First-principles data

PBEsol gives Ca substituting for Sr in SrMgPdZn (R3m) (1 in 13) a substitution energy E_sub of 0.05 eV. PBEsol predicts that Al1 Au1 Cu1 Mn1 (F-43m) has a highest spin moment of any atom of 3.522 Bohr magnetons, a spin-orbit-induced magnetic anisotropy energy (positive for an easy axis) of 0.000 meV atom⁻¹, a K_u of 0.000 MJ/m³ and an orbital contribution to the magnetic moment of the most magnetic element of 0.009 Bohr magnetons. PBEsol gives the (001) surface plane of In1 Ti3 (Pmmn) (thickness t = 10.5 Å) a work function φ of 4.08 eV. rVV10 gives Bi substituting for Ta (site 1 of 2) in Ta2CrSe4Te2 (P3m1) (1 in 8) an a-axis lattice constant of 3.603 angstrom, a lattice parameter c of 20.39 angstrom and a mean distance between the dopant and its 6 nearest neighbours of 2.883 angstrom. PBEsol predicts that a thin (100)-oriented layer of Ta4 W1 (~7 Å thick ({210} of the parent cubic lattice)) has an a-axis lattice constant of 3.233 angstrom, a unit-cell edge length b of 7.299 angstrom, a nearest-neighbor distance averaged over all atoms of 2.702 angstrom and a vertical height h between the lowest and highest atoms of 6.145 angstrom. r2SCAN gives the point defect Nb_V in paramontroseite VO2 (1 out of 8) a substitution energy E_sub of -0.97 eV. HISS predicts that the (101) surface of Ru2CoAl3 (P4/mmm) (8.4 Å film) (remark: doubtful: it includes the strain energy of another functional's geometry) has a surface energy γ of 2.16 J m-2. HSE06 gives the point defect V_S^{×} (next to 4 Cd) in ordered Mg0.2Cd0.8S0.4Se0.6 (Cm) (30-atom supercell) a calculated largest E_g near the Fermi energy of 1.956 eV and a calculated electronic gap between occupied and empty levels of 1.956 eV. HSE06+D3 predicts that a two-dimensional (2D) nanosheet of I6 In1 Y1 (C2) (3-layer slab) has a cleaving energy of 0.12 J m-2. rev-vdW-DF2 predicts that the (11-20) surface plane of Ag1 Au1 Cu1 Sn1 (P3m1) (thickness t = 4.2 Å) (remark: doubtful) has a D(E) averaged from about 0.2 eV below to about 0.2 eV above E_F of 0.349 states/eV per atom. PBEsol predicts that the (100) surface of RbSnCl3 (P21/m) (16.5 Å film) has a surface energy γ of 0.13 J m-2. r2SCAN+rVV10 predicts that the (100) surface plane of As4 Be1 Cd1 Sn2 (I-4) (thickness t = 11.6 Å) (remark: doubtful: it includes the strain energy of another functional's geometry) has a surface energy γ of 0.91 J m-2. Experimentally, NiTi (B2, Pm-3m) has a formation enthalpy of -67 kJ/mol. PBEsol gives B19′ NiTi (remark: doubtful: it relaxed to a cell whose proportions differ from the given one's by over 8%) a formation energy of -0.42 eV/atom. HSE12s gives Ca2 N3 V1 (Cmc2_1) a calculated largest E_g near the Fermi energy of 3.060 eV and a calculated electronic gap between occupied and empty levels of 3.060 eV. MACE-MPA-0 (machine-learned potential) predicts that the point defect Tl_In in Bi1 In1 Te2 (R3m) (1 out of 7) has a substitution energy E_sub of -0.30 eV. r2SCAN gives a neutral Pt vacancy (site 1 of 7) in Pt11In5 (P2/m) (32-atom cell) an average outward displacement of the defect's nearest neighbors of -0.047 angstrom and a maximum host-atom displacement Δr_max of 0.163 angstrom. r2SCAN predicts that Ga1 Mg1 Nb1 Os1 (F-43m) has an electron effective mass of 0.36 m₀. MACE-MPA-0 (machine-learned potential) predicts that Ti5Al3 (Fmmm) has a formation energy of -0.30 eV/atom. r2SCAN+SOC gives Ga1 Si1 Zr4 (I422) a mean atomic volume of 19.9 Å3/atom. r2SCAN gives a two-dimensional (2D) nanosheet of In1 Se3 Sn1 a calculated largest E_g near the Fermi energy of 1.211 eV and a calculated electronic gap between occupied and empty levels of 1.211 eV. PBEsol gives the (100) surface plane of As2 Ba2 Mn3 O2 (I4/mmm) (thickness t = 3.9 Å) (remark: not the ground state) a magnetization M of 1.23 μB/atom. r2SCAN+rVV10 gives Sn substituting for Ga (site 2 of 2) in MnGa2S2Se2 (P1) (1 in 10) a total spin moment m_s of the cell of 24 Bohr magnetons and a highest spin moment of any atom of 4.378 Bohr magnetons. vdW-DF-cx predicts that the point defect V_Pb^{×} (site 2 of 4) in Pb6 Se1 Te5 (Pmmm) (pure-element reservoirs, 24-atom supercell) (remark: doubtful: it includes the strain energy of another functional's geometry) has an E_f of 2.30 eV. LDA gives the point defect Co_Ga in Al1 Ca1 Ga1 S4 (C2/c) (1 out of 6) (remark: doubtful: it includes the strain energy of another functional's geometry) a substitution energy E_sub of 2.18 eV.